Computed values

r2SCAN meta-GGA run on Ga3AlN3As (#8) finished: lattice parameter a = 12.54 Å, b-axis lattice constant = 3.353 Å, lattice constant c = 5.874 Å
GGA-PBEsol run on CrTi2Te4 (C2/m) finished: shortest interatomic distance d_min = 2.678 Å
GGA-PBEsol run on KNa3Ag2SbBi (Pm) finished: average volume per atom = 28 Å³ per atom
r2SCAN+rVV10 run on cesium gallium fluoride (Cs3GaF6) (#148) finished: calculated width of the largest electronic gap close to EF = 6.739 eV, calculated ε(lowest unoccupied) − ε(highest occupied) = 6.739 eV
HSE06 hybrid DFT run on rock-salt MnN (Fm-3m) (remark: not the ground state) finished: density of states N(E) averaged over approximately EF ± 0.4 eV = 0.243 states/eV per atom, spin polarization near EF = 84.51 %, maximum spin magnetic moment on a single atom = 3.869 μ_B [measured: MnN (θ, tetragonally distorted rocksalt, I4/mmm): ordered moment = 3.3 μB (for Mn, 298 K, neutron powder diffraction)]
PET-OMat-S (machine-learned potential) run on Ba4Pd3 (I-43d), neutral Ba vacancy, 28-atom cell, Ba-rich finished: defect formation energy = 1.6 eV
r2SCAN meta-GGA run on D022 WNi3(100), thickness t = 8.9 Å finished: mean nearest-neighbour distance = 2.459 Å, vertical distance between the film's topmost and bottommost nuclei = 7.045 Å, shortest interatomic distance d_min = 2.419 Å
r2SCAN meta-GGA run on intermetallic Ca2Ag2Al5Ga (#38) finished: mean bond length at the Al site for 5-fold coordination = 2.688 Å
DFT-LDA run on hafnium nitride (HfN) (#189) finished: density of states N(E) averaged over approximately EF ± 0.4 eV = 0.527 states/eV per atom
GGA-PBEsol run on Ti4TaFe5 (P4/mmm) finished: lowest optical-branch frequency at the BZ center (negative for an imaginary mode) = 62.43 cm^-1
r2SCAN-L run on HfTa4VC4 (P2/m), neutral Ta vacancy (site 1 of 2), 30-atom cell, from the pure elements (remark: doubtful: it includes the strain energy of another functional's geometry) finished: defect formation energy = 5.2 eV
HSE06 hybrid DFT run on SrZnC2N4 (#11), germanium dopant on a carbon site (site 1 of 2), substitution level 1/8 finished: calculated width of the largest electronic gap close to EF = 3.396 eV, calculated ε(lowest unoccupied) − ε(highest occupied) = 3.396 eV
HSE06+D3(BJ) run on hafnium vanadium sulfide (Hf3V2S10) (#12), ultrathin sheet, number of layers: 2 finished: total magnetic moment per atom = 0.1 μ_B/atom
r2SCAN0 run on indium gallium aluminum arsenide (In5GaAl3As9) (#1), dopant pair: middle finished: calculated width of the largest electronic gap close to EF = 2.012 eV, calculated ε(lowest unoccupied) − ε(highest occupied) = 2.012 eV
GGA-PBEsol run on HoVO4 (I41/amd) finished: maximum spin magnetic moment on a single atom = 3.873 μ_B
r2SCAN meta-GGA run on TiSiC2 (#186), indium dopant on a silicon site, substitution level 1/8 finished: ΔE_sub = 3.3 eV
r2SCAN meta-GGA run on HfZrNb2Sn2 (I4mm), (100) surface, 4.0 Å film finished: mean nearest-neighbour distance = 2.828 Å, vertical distance between the film's topmost and bottommost nuclei = 2.891 Å, shortest interatomic distance d_min = 2.708 Å
r2SCAN meta-GGA run on intermetallic Ta3Ir (#223), platinum dopant on an iridium site, substitution level 1/8 (remark: doubtful) finished: ΔE_sub = 0.2 eV
GGA-PBEsol run on NbGaF6 (P312) finished: lattice parameter a = 5.617 Å, lattice constant c = 5.452 Å
SevenNet-l3i5 (machine-learned potential) run on hafnium gallium arsenide (Hf2GaAs3) (#115), mercury dopant on a gallium site, substitution level 1/8 finished: ΔE_sub = 1.3 eV
MACE-MPA-0 (machine-learned potential) run on Ti2ZrMoC4 (R3m), Sc substituting for Zr, 1 in 4 finished: ΔE_sub = 0.3 eV
r2SCAN meta-GGA run on cubic strontium titanate (#221), gadolinium dopant on a strontium site, substitution level 1/8 (remark: doubtful) finished: total spin moment ms of the cell = 6.804 μ_B, maximum spin magnetic moment on a single atom = 6.740 μ_B
rev-vdW-DF2 run on barite-type barium chromate(100), thickness t = 13.5 Å (remark: doubtful: it includes the strain energy of another functional's geometry) finished: surface energy σ = 0.7 J/m²
PET-OMat-S (machine-learned potential) run on hafnium niobium tungsten nitride (HfNb2WN4) (#187), (11-20) facet, thickness t = 4.5 Å finished: surface energy σ = 1.9 J/m²